First-principles data

HSE06+D3(BJ) gives monoclinic Ga₂In₂STe₂Se (Pm, monoclinic) a theoretical band gap of 1.03 eV. EAM (force field) predicts that Pt2Au3 (R-3m) (-1% biaxial strain in the (0001) plane) (remark: without LO-TO splitting) has an ω_max(Γ) of 151 cm^-1. DFT (PBEsol) gives hexagonal LiO (P63/mmc) (+2% biaxial strain in the (11-20) plane) a strain energy of 3.242 meV atom⁻¹ and a mean in-plane stress σ∥ (positive = tensile) of 3.100 GPa. HSE06 hybrid DFT gives orthorhombic OsK₂O₂BrCl₃ (Fmm2, orthorhombic) a highest Gamma-point phonon wavenumber of the calculated cell of 1002 cm^-1. PET-MAD-S 1.6 (machine-learned potential) predicts that monoclinic CdBeSe₂ (C2, monoclinic) has a volume per atom of 22.4 Å³/atom. vdW-DF predicts that cubic InIrFeHf (F4̄3m, cubic) ((110) in-plane biaxial strain of +2.4%) has a theoretical band gap of 0.00 eV. HSE06 hybrid DFT predicts that trigonal SnTi₂S₆ (P3̄m1, trigonal) has a theoretical Eg^dir of 1.316 eV. DD-RSH-CAM predicts that orthorhombic SnInF₅ (Immm, orthorhombic) ((001) in-plane biaxial strain of -1.5%) has a theoretical Eg^dir of 5.701 eV. DFT (PBEsol) predicts that tetragonal Ru₂TaZr (P4/mmm, tetragonal) has a length of lattice vector a of 3.135 angstrom, a lattice parameter c of 6.593 angstrom, a mass per unit volume of 12.16 g/cc and a nearest-neighbor distance averaged over all atoms of 2.735 angstrom. PET-OMat-S (machine-learned potential) predicts that tetragonal ZnAgCaSi₂ (I4̄m2, tetragonal) ((001) in-plane biaxial strain of -1.5%) has a min. optical phonon freq. at Γ (imag. as negative) of 93.35 cm^-1. DFT (PBEsol) predicts that hexagonal VRu₂Ta₂N₅ (P6̄m2, hexagonal) (remark: without LO-TO splitting) has an ω_max(Γ) of 649 cm^-1. LDA+SOC predicts that trigonal ZnCd₃S₃Se (P3m1, trigonal) (remark: doubtful: it includes the strain energy of another functional's geometry) has a formation energy of -0.64 eV per atom. r2SCAN+D3(BJ)-ATM+SOC predicts that Mg3Rh4Al (P4/mmm) has a volume per atom of 14.2 Å³/atom. r2SCAN meta-GGA predicts that trigonal Zn₅MgS₅Se (P3m1, trigonal) has a volume per atom of 20.6 Å³/atom. HSE06 hybrid DFT predicts that orthorhombic AuTa (Cmcm, orthorhombic) has a bulk elastic modulus of 198 GPa. r2SCAN+rVV10 predicts that tetragonal NiRuBaAs₂ (I4̄m2, tetragonal) has a theoretical band gap of 0.00 eV. LAK predicts that hexagonal AlTlO₂ (P6₃/mmc, hexagonal) has a DOS within ~0.2 eV of EF of 0.102 states/eV per atom. PET-OMat-S (machine-learned potential) predicts that rhombohedral AlGa₃InSb₅ (R3m, rhombohedral) ((0001) in-plane biaxial strain of +1%) (remark: without LO-TO splitting) has an ω_max(Γ) of 306 cm^-1. DFT (PBEsol) gives tetragonal Ni₂VSi₂ (I4/mmm, tetragonal) (remark: without LO-TO splitting) an ω_max(Γ) of 589 cm^-1. DFT (PBEsol) predicts that B3 ZnO (ε_[110] = -2.4%, uniaxial) has a min. optical phonon freq. at Γ (imag. as negative) of 381.5 cm^-1. GFN1-xTB (tight binding) gives trigonal In₄P₃As (P3m1, trigonal) (ε_[0001] = +2.4%, uniaxial) a min. optical phonon freq. at Γ (imag. as negative) of 31.40 cm^-1. DFT (PBEsol) gives cubic Mg₂Si ((110) in-plane biaxial strain of -1.5%) a min. optical phonon freq. at Γ (imag. as negative) of 260.2 cm^-1. r2SCAN meta-GGA predicts that hexagonal BaPdAs (P6̄m2, hexagonal) (constrained to the LiBaAs lattice) has a DOS within ~0.2 eV of EF of 0.727 states/eV per atom and an average vF of 3.798 10⁵ m/s. rVV10 predicts that orthorhombic PbSO (P2₁2₁2, orthorhombic) has a min. optical phonon freq. at Γ (imag. as negative) of 21.72 cm^-1. r2SCAN meta-GGA gives orthorhombic Mg₄TeS₂Se (Pmm2, orthorhombic) a formation energy of -1.43 eV per atom. HSE12s predicts that tetragonal Al₃CuPd₂ (P4/mmm, tetragonal) has a volume per atom of 13.9 Å³/atom. r2SCAN meta-GGA predicts that PbZnSn2Sb4 (I-4) (at 4.5 GPa) has a min. optical phonon freq. at Γ (imag. as negative) of -25.96 cm^-1. r2SCAN meta-GGA gives triclinic PbZrCaO₅ (P1̄, triclinic) a formation energy of -2.55 eV per atom. HSE06 hybrid DFT predicts that monoclinic SiGe₃C₆ (Cm, monoclinic) has a highest Gamma-point phonon wavenumber of the calculated cell of 970.9 cm^-1. r2SCAN meta-GGA predicts that monoclinic Lu₂LaCs₃S₆ (Cm, monoclinic) (remark: doubtful) has an orientationally averaged effective hole mass (harmonic average) of 0.827 m_e. DFT (PBEsol) gives trigonal Zn₂MgSrGe₂ (P3̄m1, trigonal) (remark: without LO-TO splitting) an ω_max(Γ) of 224 cm^-1. DFT-LDA gives Ga3Al2BAs6 (P3m1) a formation energy of -0.20 eV per atom.